HfF₄ bulk (C2/c), etch reaction HfF4(s) + DME(g) → HfF4(DME)(g) (DME = 1,2-dimethoxyethane) / ωB97M-V//r2SCAN+rVV10 (remark: only r2SCAN+rVV10 has a lab check's verdict) / overall reaction energy per atom removed 1.25 eV
near-interface V_Si at SiO₂/4H-SiC(112̄0), 4H-SiC, 0.7 Å in from interface 2, bonding 3 C + 1 O / hybrid DFT (HSE06) (remark: one site in one model; the defect moves or rebonds away from this site; includes a wider rearrangement of the stack; its rebonding leaves an atom further out short of a bond; a broken-symmetry spin state; this method missed its lab check) / effective correlation energy U (charge 0) -1.26 eV / effective correlation energy U (charge -1) 0.98 eV
5-coordinated surface site of ScF₃ (100), ligand transfer F* + SiCl4 → Cl* + SiFCl3, which hands Cl to a top Sc atom (originally bonded to 5 F), 1.62 nm² surface cell / ωB97M-V//r2SCAN+rVV10 (remark: not checked against measurements) / adsorption energy before reaction (negative if bound) -0.67 eV / reaction energy (from the separated reactants to the separated products) -0.54 eV / reaction energy (from the separated reactants to the adsorbed products, before desorption) -0.88 eV / desorption energy of the gaseous product 0.34 eV
KTaO₃ (perovskite), (111) film at +2% biaxial strain, space group Cm, pseudocubic axes a ≤ b ≤ c / r2SCAN+rVV10 (remark: this method missed its lab check; functionals disagree on how polar it is; the cell is polar, so this may be a frozen ferroelectric's response; r2SCAN+rVV10 missed a lab check of how strain shifts anatase's soft mode; the soft mode is very sensitive to the pseudopotentials) / soft-mode frequency along a 74 cm-1 / soft-mode frequency along b 74 cm-1 / soft-mode frequency along c 128 cm-1 / soft-mode share of the ionic permittivity along a 0.66 / soft-mode share of the ionic permittivity along b 0.66 / soft-mode share of the ionic permittivity along c 0.86
gaseous WCl5(NMe3)⁺, singlet, cation of: pentachloro(trimethylamine)tungsten / ωB97X-D3(BJ) / largest Cl-W-N angle 175 degrees
amorphous In-Ga-Zn oxide (In:Ga:Zn = 3:1:1), O atom (bonded to 2 In and 2 Zn; 3.15 Å from the defect) at interstitial H (charge -1; as H on metal; nearest metals In at 1.8 Å, In at 2.0 Å, Ga at 3.2 Å, Zn at 3.3 Å and Ga at 3.5 Å) / DFT (r2SCAN) (remark: not checked against measurements; a learned potential made the glass; usually not the lowest form at this charge; without the cell's charged background, about 0.2 eV higher per unit of positive charge; with the core hole its sign may differ) / initial-state O 1s binding-energy shift (relative to its element's mean in the defect-free film) -0.11 eV / initial-state O 1s binding-energy shift (relative to the same atom without the defect) -0.29 eV
Ag diffusion along the coincidence interface of Cu(111) with O-terminated α-quartz SiO2(0001), matched at 4:1 surface cells, rotated by 0°, SiO2 strained by 2.8% and 2.8% / RPBE (remark: the same calculation in r2SCAN missed its lab check; an idealized interface) / energy of the substitutional Ag above the most stable state of Ag there 0.00 eV / energy of the pair of substitutional Ag and a vacancy on Cu sites above the most stable state of Ag there 0.12 eV / energy of the Ag interstitial or interstitialcy above the most stable state of Ag there 0.60 eV
the reaction cyclo[C(CH2O)CHCHCHCH]* + O* → cyclo[C(CHO)CHCHCHCH]* + OH* on Ir(100) / RPBE//rev-vdW-DF2 (remark: not checked against measurements) / reaction energy (each species adsorbed separately) -0.14 eV
sapphire (Al₂O₃), yttrium-yttrium pair (Y_{Al}–Y_{Al}), charge +1, spin 1/2, about C1 symmetry, nucleus: O with 4 Al at 1.86 to 1.99 Å, 2.57 Å from the atom with the most spin / r2SCAN on HSE06 geometries (remark: in a test radical the isotropic part was over 25% off the all-electron value) / isotropic ¹⁷O hyperfine coupling a -9.07 MHz / axial ¹⁷O hyperfine coupling b (A∥ = a + 2b) -10.7 MHz
vacancy-compensated Al-doped Pca2₁ Hf₀.₅Zr₀.₅O₂, Al on 6.25% of cation sites and vacancies on 1.56% of O sites, lattice-matched to the polar phase's (001) plane under +1% biaxial strain, own minimum-energy orientation, cation disorder from a single Hf₁₅Zr₁₅Al₂O₆₃ SQS / DFT (LDA) (remark: not checked against measurements) / energy relative to the polar Pca21 film -4.6 meV per formula unit
hydroxylated monoclinic HfO2(-111), with 2.3 terminal OH and 2.3 bridging OH per nm², band of the bend of OH bonded to two Hf (the highest in wavenumber of 4 such; one mode per cell) at the reacting site after the step O-H* + Si(nPr)Cl3 → O-Si(nPr)Cl2* + HCl, 1.3 nm² cell / rev-vdW-DF2 (remark: such values missed their lab check in r2SCAN+rVV10; the product may have lower forms) / harmonic wavenumber 1029 cm-1
amorphous SiO2 of low density, reaction Si-O + NH3 → Si-NH2 + H-O of one molecule with one Si-O bond, mean over 3 typical bonds / rev-vdW-DF2 on r2SCAN+rVV10 geometries (remark: the same calculation in r2SCAN+rVV10 missed its lab check on reaction energies; the glass is a bond-switching model) / reaction energy (from the free gas and the empty glass, negative if favourable) 0.89 eV
Si₂CN₄ (#41), potassium dopant on a silicon site / DFT (r2SCAN) / distance from the K atom to its nearest neighbour, N (charge +3) 2.68 Å / displacement of the K atom from the lattice site (charge +3) 3.93 Å / distance from the K atom to its nearest neighbour, N (charge +1) 2.72 Å / displacement of the K atom from the lattice site (charge +1) 2.65 Å / distance from the K atom to its nearest neighbour, N (charge -1) 2.56 Å / displacement of the K atom from the lattice site (charge -1) 1.67 Å
amorphous In-Ga-O with In:Ga = 1:2, O atom (bonded to 1 In and 2 Ga; 3.73 Å from the defect) at an O vacancy (charge 0; the missing O was bonded to 2 In and 2 Ga; nearest metals Ga at 1.5 Å, In at 1.8 Å, In at 2.2 Å, Ga at 2.5 Å and Ga at 3.7 Å) / DFT (r2SCAN) (remark: such values missed their lab check; a learned potential made the glass) / quadrupole coupling C_Q of ¹⁷O 5.31 MHz / field-gradient asymmetry η 0.39
amorphous In-Zn-O with In:Zn = 5:1, O atom (bonded to 4 In; 3.94 Å from the defect) at an O vacancy (charge +2; the missing O was bonded to 2 In and 2 Zn; nearest metals Zn at 2.3 Å, In at 2.4 Å, In at 2.4 Å, Zn at 2.7 Å and In at 3.8 Å) / LAK on r2SCAN geometries (remark: such values missed their lab check; a learned potential made the glass) / quadrupole coupling C_Q of ¹⁷O 2.36 MHz
MgCl₂ (101̄4), ligand transfer Cl* + BBr3 → Br* + BClBr2, which hands Br to a top Mg atom (originally bonded to 5 Cl), 1.56 nm² surface cell / RPBE//r2SCAN+rVV10 (remark: not checked against measurements) / adsorption energy before reaction (negative if bound) 0.31 eV / reaction energy (from the separated reactants to the separated products) -0.04 eV / reaction energy (from the separated reactants to the adsorbed products, before desorption) 0.13 eV / desorption energy of the gaseous product -0.18 eV
Si dangling bond (backed by three Si) with B in place of the Si near the interface of SiO2 on Si0.75Ge0.25(001) strained to Si, depth in Si₀.₇₅Ge₀.₂₅ = 0.8 Å, relative to interface 2 / hybrid DFT (HSE06) (remark: one site in one model; this method missed its lab check) / isotropic B-11 hyperfine coupling of the atom with the most spin (charge state -1) 49.4 MHz
the product complex of the gas-phase ligand exchange Hf(N(CH3)2)4 + SiH2Cl2 → Hf(N(CH3)2)3Cl + SiH2ClN(CH3)2, singlet / PBE0-D3(BJ)//ωB97X-D3(BJ) (remark: not checked against measurements) / enthalpy at 298 K relative to the separated reactants -135.8 kJ/mol
O diffusion along the Σ7 (0001) twist grain boundary in hcp Ru / DFT (r2SCAN) (remark: this method missed its lab check) / segregation energy from its most stable site in bulk Ru (negative if bound) -1.23 eV
atomic F on Al-terminated Al₃Ti(110) with 15.0 F per nm² preadsorbed, surface cell area 1.4 nm² / rev-vdW-DF2 (remark: this method missed its lab check on clean surfaces; the surface itself rearranges; the layer rearranges into a higher form than its reference, and a lower one may exist; an adsorbed state may be short-lived; the layer has a lower arrangement that the search missed; may include a further rebuilding of the surface) / adsorption energy (negative if bound) -5.23 eV / change in adsorption energy from the clean surface (positive if weaker) 0.16 eV
Mg substituted for Al at the (211) twin boundary of θ-phase CuAl₂, A = 0.74 nm² per solute / DFT (r2SCAN) (remark: not checked against measurements) / segregation energy from a substitutional site in bulk CuAl2 (negative if bound) (most stable site) -0.30 eV
bare Rh(111), band of the antisymmetric C-H stretch of CH3 bonded to O (2 modes per cell) at the reacting site before the step OMe* + H* → MeOH (earlier: MeOH dissociates at a bond to H), 1.0 nm² cell / r2SCAN+rVV10 (remark: not checked against measurements) / infrared intensity (per cell, field normal to the surface) 0.0 km/mol
ZrCp(NMe2)3 adsorbed on bare β-Ga2O3(010), coverage 0.73 per nm², intact / r2SCAN+rVV10 (remark: the surface is metastable, as it has a lower form; a bond of the surface opens) / net Bader charge on the adsorbate 0.38 e / vacuum level shift on adsorption -0.72 eV
amorphous Ga-Zn-O with Ga:Zn = 5:1, O atom (bonded to 3 Ga; to 4 Ga without the defect; 3.06 Å from the defect) at interstitial H (charge -1; as a hydroxyl; nearest metals Ga at 2.3 Å, Ga at 2.5 Å, Ga at 2.6 Å, Zn at 2.7 Å and Ga at 2.9 Å) / DFT (r2SCAN) (remark: such values missed their lab check; a learned potential made the glass; metals trap two of the electrons) / quadrupole coupling C_Q of ¹⁷O -5.28 MHz / field-gradient asymmetry η 0.69